Simulation summary

We ran r2SCAN+U on Sr3Sn2VO9 (C2/m) and found that its oxygen 2p occupation number per atom is 5.2 and its oxygen 2p band centre (filled states only, valence band top at zero) is -3.20 eV. We ran HSE on EuInN (P4/nmm) and found that its theoretical band gap is 0.00 eV. We ran r²SCAN on UVB4 (Pbam) and found that its B–B nearest-neighbor distance is 1.73 Å, its nearest-neighbour V–B distance is 2.32 Å and its nearest-neighbour U–B distance is 2.63 Å. When Na10Co4O9 (P-1) is calculated with r2SCAN+U, the bandgap pressure coefficient αP is 44.3 meV/GPa, the theoretical band gap volume deformation potential is -2.47 eV, the theoretical aV (lowest direct gap) is -2.28 eV, the volume dependence of the magnetic moment, ∂ln m/∂ln V is 0.06 and the modulus of hydrostatic compression is 55.8 GPa. When Ni2GaGe3 (C2221) is calculated with r²SCAN, the C44 is 65.2 GPa, the C55 is 80.2 GPa and the C66 is 62.1 GPa. We ran r²SCAN on NiCu14Si (Amm2) and found that its average QTAIM charge of Ni is -0.11 e, its average QTAIM charge of Cu is 0.00 e and its average QTAIM charge of Si is 0.12 e. We ran r2SCAN+rVV10 on C9H10N2OS (P21) and found that its modulus of the sulfur nuclear quadrupole coupling e²Qq/h is 4.95 MHz and its highest ν_NQR(S) is 2.54 MHz. We ran r²SCAN on FeCo4 (I4/m) and found that its real part of the dielectric constant at a wavelength of 633 nm is -2.1 and its absorptive part ε2 of the complex permittivity for 633 nm light is 12. When FeScTeO6 (P42nm) is calculated with r2SCAN+U, the spacing between the uppermost valence band and the next one of like spin is 0.29 eV. When C16H16BrNO4 (Cc) is calculated with r2SCAN+rVV10, the VB1–VB2 splitting is 0.00 eV. We ran r²SCAN on ThPN3 (Cmcm) and found that its mean Th Bader volume is 18.2 Å3, its mean P Bader volume is 3.6 Å3 and its mean N Bader volume is 15.9 Å3. We ran r2SCAN+rVV10 on CrGeOS (R3m) and found that its mean Cr Bader volume is 9.0 Å3, its mean Ge Bader volume is 19.8 Å3, its mean O Bader volume is 11.9 Å3 and its mean S Bader volume is 19.6 Å3. We ran r2SCAN shifted to the HSE06 gap on TaO(AsO4) (P4/n) and found that its no(589 nm) is 1.94 and its index of refraction for c-polarized light (589 nm) is 2.05. We ran r²SCAN on LiAg2NpSe4 (P2/m) and found that its nearest-neighbour Ag–Se distance is 2.69 Å, its nearest-neighbour Np–Se distance is 2.74 Å and its nearest-neighbour Li–Se distance is 2.79 Å. We ran r²SCAN on Ti6FeCo5 (Cmmm) and found that its resistivity–mean free path product along the worst axis is 12.6 ×10⁻¹⁶ Ω m² and its charge-current spin polarization Pj is 47 %. We ran r²SCAN on YScAg4 (P4/mmm) and found that its L* is 77, its CIELAB a* is -5, its b* coordinate in CIELAB colour space is 6 and its CIELAB chroma is 8.